isolated slab of 8 cation layers cleaved from bulk Fm-3m fluorite CeO2 parallel to (110), bare surfaces by r2SCAN+rVV10 (remark: not checked against measurements) → CN_eff (cation layer 1 from the surface, two-face average) 5.9, CN_eff (cation layer 2 from the surface, two-face average) 7.9, CN_eff (cation layer 3 from the surface, two-face average) 8.0, CN_eff (cation layer 4 from the surface, two-face average) 8.0
solid Sn(Me)Cl3, molecular crystal, space group Pna21 by r2SCAN-D4//rev-vdW-DF2 (remark: the same calculation in rev-vdW-DF2 missed its lab check on differences between like compounds; melting and decomposition are ignored; this method overstates metal-organics' vapor pressures, on average over tenfold) → base-10 logarithm of the vapor pressure in Pa at -25 °C 1.4, base-10 logarithm of the vapor pressure in Pa at 25 °C 3.6, base-10 logarithm of the vapor pressure in Pa at 75 °C 5.1, T_subl at p_sat = 1 Torr 263 K
tetragonal perovskite barium titanium oxide, carbon substituting for titanium (C_Ti), under the most favourable growth conditions for the dopant, Δμ_C = 0 eV and Δμ_Ti = -4.82 eV relative to the elemental phases by r2SCAN with HSE06 band edges (remark: the perfect host is probably unstable at 0 K; not checked against measurements) → defect formation energy of the +3 charge state for E_F at the valence band edge 0.16 eV, defect formation energy of the 0 charge state for E_F at the valence band edge 2.14 eV, energy of defect formation with the Fermi level at the gap centre 2.14 eV
C54 TiSi2(001) / 4 atomic planes of W2N (fcc metal with ordered N in half of its octahedral holes)(001) / C54 TiSi2(001) junction, lowest layer first, 2D unit cells matched 7:8:7, largest strain 2.5%, 14° then 14° between close-packed rows of neighboring crystals, shortest axis a, longest axis c by PBEsol + Landauer transport (remark: the same calculation in r2SCAN missed its lab check on sharp joins of pure metals; an idealized interface; a layer is distorted or partly rebuilt) → Sharvin-corrected specific resistance 4.39 fΩ m², mean electron reflection probability 69.9 %, ballistic Landauer conductance per unit area 0.1593 ×10¹⁵ S/m²
CHNH2* fragmentation step giving NH2* + CH* on an Mo(110) slab by harmonic transition-state theory on RPBE//rev-vdW-DF2 → log10(k_f/s⁻¹) at 200 °C 7.8, log10(k_f/s⁻¹) at 300 °C 8.9, log10(k_f/s⁻¹) at 400 °C 9.6, lg(k_rev/s⁻¹) at 300 °C, site-normalised, unit coverages -3.8
orthorhombic Hf0.5Zr0.5O2 MIM structure with W(001) electrodes, model's 4 W atoms bonded to twelve W in the electrode in a stack by PBEsol on r2SCAN geometries (remark: atoms' shifts narrowly missed their lab check; one small model of the interface) → average initial-state W 4f chemical shift from the mean binding energy in the electrode interior -0.07 eV, min. initial-state W 4f BE shift vs. the mean BE inside the electrode -0.14 eV, maximum initial-state ΔE_B(W 4f) relative to the mean E_B inside the electrode -0.02 eV
HF adsorbed at 2.1 nm⁻² on hydroxylated bixbyite Y2O3(111) bearing 3.1 bridge-bonded OH per nm², surface unit cell of 1.94 nm² by r2SCAN+rVV10 → avg. Bader charge of added F (bonded to 4 Y, ≥1 of them > 0.6 Å above it) -0.84 e, avg. F-Y bond length (added F bonded to 4 Y, ≥1 of them over 0.6 Å above it) 2.362 Å
Si0.5Ge0.5(100)-(2×1), with one H on each dimer atom, reaction Si-H* + SiH2Cl2 → Si-Cl* + SiH3Cl, 1.22 nm² cell by ωB97M-V//r2SCAN+rVV10 with a CCSD(T) cluster correction (remark: not checked against measurements; one random arrangement of the alloy) → reaction energy to the adsorbed products, relative to the separated reactants -0.28 eV, ΔE, separated reactants → separated products 0.01 eV, ΔE_des (gaseous product) 0.30 eV
Ge-Si bond breaking by HF2⁻(aq) in SiGe modeled as a GeH2(OH)-SiH3 cluster, associative alternative to the lowest reaction path identified, at 1 M etchant with 3 more explicit waters by DLPNO-CCSD(T)/CBS//B3LYP-D4 plus ωB97M-V/SMD solvation (remark: this method missed its lab check; ωB97M-V's barriers for Ge and SiGe are far above those from measured etch rates) → activation free energy at 25 °C (largest rise from the reactants or any earlier minimum) 160.0 kJ mol⁻¹
amorphous Al2O3 with 7.2 OH per 100 Å² of surface, reaction O-H* + MoO2Cl2 → O-MoO2Cl* + HCl at a full inhibitor layer of pyrrole (bound by pyrrole + OH* → C4H4N* + H2O; 2.7 per nm²), 1.11 nm² surface unit cell by r2SCAN+rVV10 (remark: one patch of a glass that a learned potential made; the slab has a lower form) → TS bond length of the reacting H–Cl pair 1.45 Å, TS bond length of the reacting Mo–O pair 1.85 Å, TS bond length of the reacting O–H pair 1.36 Å, TS bond length of the reacting Mo–Cl pair 2.76 Å
otherwise H-saturated Ge(110), reaction Cl* + H* → HCl(g) (recombinative desorption) at two bonded surface atoms (Ge-Cl and Ge-H), surface cell area 1.36 nm² by transition-state theory on HSE06-D3(BJ)//r2SCAN+rVV10 with a ωB97M-V cluster correction (remark: r2SCAN+rVV10 missed its lab check on barriers; the products lie above the transition state) → log10 of k in 1/s for the activated step at a temperature of 300 °C -5.7, log10 of k in 1/s for the activated step at a temperature of 400 °C -2.9, log10 of k in 1/s for the activated step at a temperature of 500 °C -0.8
AlN(0001) with 75% F coverage relative to the top-layer Al sites, surface F atom (bonded to H and Al; donating an H bond to Cl; level with the adsorbate-free surface's top heavy atom) beside reacted HCl (split into Cl (on Al) and H (on F)), coverage = 1.00/nm2 by r2SCAN on r2SCAN+rVV10 geometries (remark: the slab has an unscreened polarization field; other products may be lower) → initial-state Bader charge of F (no core hole) -0.81 e, QTAIM charge of F in the presence of the core hole, including the hole's charge -0.03 e